Computed values

At the PBE level, a lutetium tantalate(001) slab (P2/c, No. 13) (10.5 Å thick film) shows a computed band gap of 3.49 eV.
According to PET-MAD-S 1.6 (machine-learned potential), Os4Cd3Si3 (C2/m, No. 12) has a formation energy of 0.07 eV per atom.
At the LDA level, a titanium orthosilicate(010) slab (Cmmm, No. 65) (6.4 Å thick film) shows an electron affinity of 6.94 eV.
At the PBE level, an AuCu3(11-20) slab (R-3m, No. 166) (4.0 Å thick film) (remark: doubtful: the k-mesh, or the interpolation on it, may be too coarse) shows a work function of 4.34 eV.
At the PBE0@PBE level, a sheet of WSeTe (R3m) (2 layers) shows a computed band gap of 1.88 eV.
According to rSCAN, an ordered Hf0.5Ti0.5O2(010) slab (P2_12_12, No. 18) (10.1 Å thick film) has an ionization energy of 7.10 eV.
According to PBE, a N-on-C substitution (N_C) (site 6 of 6) in SnSi5C6 (P3m1, No. 156) (doped with 5.56% nitrogen) has a lattice constant a of 3.160 Å, a lattice constant c of 15.75 Å, a mean distance from the doped site to its 4 nearest neighbours of 2.036 Å and a change in volume per atom of -0.560 %.
According to PBEsol, a NbSeBr(001) slab (F-43m, No. 216) (15.5 Å thick film) has a work function of 4.37 eV.
At the r2SCAN+rVV10 level, a N-on-O substitution (N_O) (site 1 of 3) in B-tantalum pentoxide (doped with 10% nitrogen) shows a computed widest gap near the Fermi level of 1.727 eV and a computed gap between filled and empty levels of 0.631 eV. As measured, undoped Ta2O5 (phase not stated) has a band gap of 4.0 eV (approximate).
At the PBE+D3 level, chalcopyrite MgSnAs2 shows a computed band gap of 0.55 eV.
According to r2SCAN, an AgCu(001) slab (C2/m, No. 12) (4.3 Å thick film) has a mean distance to the nearest neighbour of 2.570 Å, a distance between the film's outermost nuclei of 2.728 Å and a shortest distance between two atoms of 2.471 Å.
According to PBE, a neutral Ge vacancy (site 1 of 2) in R8 Ge (R-3) (32-atom cell, from the pure elements) has a formation energy of 1.23 eV.
According to PBEsol, a NaCl-type cesium fluoride(110) slab (17.1 Å thick film) has a mean distance to the nearest neighbour of 2.884 Å, a distance between the film's outermost nuclei of 14.70 Å and a shortest distance between two atoms of 2.823 Å.
According to revTPSS, a Bi-on-Ge substitution (Bi_Ge) in tungsten digermanide (I4/mmm, No. 139) (substitution level 1/18) (remark: doubtful: the average over energy may be far from the value at the Fermi level itself, and can even change the other way) has a density of states within about 0.4 eV of the Fermi level of 0.278 states/eV per atom.
At the r2SCAN level, an ordered AlP0.25As0.5Sb0.25(11-20) slab (P3m1, No. 156) (10.2 Å thick film) shows a mean distance to the nearest neighbour of 2.425 Å, a distance between the film's outermost nuclei of 9.230 Å and a shortest distance between two atoms of 2.285 Å.
According to PBE0@PBE, a 2D form of SiGe5As3P3 has a computed band gap of 2.80 eV.
According to HSE06@PBE, the (100) surface of Zn3SSe2 (Cmc21) (5.9 Å film) has an electron affinity of 3.25 eV.
According to PBEsol, a NbMo5(010) slab (Cmmm, No. 65) (6.7 Å thick film) has a density of states within about 0.2 eV of the Fermi level of 0.946 states/eV per atom.
At the RPBE level, TaMoN2 (P-3m1, No. 164) (remark: doubtful: it includes the strain energy of another functional's geometry) shows a formation energy of -0.49 eV per atom.
According to LDA, Cd substituting for Ca in CaMn2PAs (P3m1) (1 in 6) has a density of states within about 0.4 eV of the Fermi level of 0.839 states/eV per atom, a spin polarisation near the Fermi level of -1.56 %, a net spin moment of the cell of 16.01 μB and a largest spin moment on one atom of 1.537 μB.
According to PBE, a N-on-O substitution (N_O) (site 4 of 4) in ordered Hf0.5Zr0.5O2 (Pc, No. 7) (substitution level 1/16) has a net spin moment of the cell of 1 μB and a largest spin moment on one atom of 0.836 μB.
At the SevenNet-0 (machine-learned potential) level, In2Ga5P7 (Imm2, No. 44) shows a bulk modulus of 69 GPa.
According to PBEsol, a film, in (001) orientation, of cadmium oxide (~7 Å thick, outermost Cd replaced by Cu) has a computed band gap of 0.00 eV.
At the PBEsol level, a cesium strontium bromide(100) slab (Pnma, No. 62) (8.4 Å thick film) shows a computed smallest direct gap of 4.197 eV.
At the HSE06 level, an ordered Sn0.5Ge0.5O2(001) slab (P2/c, No. 13) (7.6 Å thick film) shows a computed band gap of 2.31 eV.
At the rev-vdW-DF2 level, a Ta-on-W substitution (Ta_W) in ordered W0.5Mo0.5SeTe (P-6m2, No. 187) (substitution level 1/4) shows a substitution energy of -0.53 eV.
At the PBEsol level, N substituting for O (6-fold site) in Sr2SnRuO6 (I4/m) (16.7% N) shows a density of states within about 0.4 eV of the Fermi level of 0.441 states/eV per atom, a spin polarisation near the Fermi level of 24.44 %, a net spin moment of the cell of 1.013 μB and a largest spin moment on one atom of 0.554 μB.
At the PET-MAD-S 1.6 (machine-learned potential) level, ordered Sb2S1.5Te1.5 (C2/m, No. 12) shows a volume of 30.0 Å³ per atom.
At the HSEsol level, titanium dioxide (Fd-3m, No. 227) shows a computed widest gap near the Fermi level of 4.856 eV and a computed gap between filled and empty levels of 4.856 eV. When TiO2 (phase not stated) is measured, the band gap is 3.03 eV (0 K, direct).
According to PBEsol, Al4N3As (Amm2) has a density of states within about 0.4 eV of the Fermi level of 0.103 states/eV per atom.
According to PBEsol, an AgFeAs(001) slab (P4/nmm, No. 129) (12.2 Å thick film) (remark: doubtful: it includes the strain energy of another functional's geometry) has a surface energy of 0.85 J/m².
According to PBE+D3(BJ), a 2D form of CoNiO4 (P2/m, No. 10) (1L nanosheet) has a work function of 7.66 eV.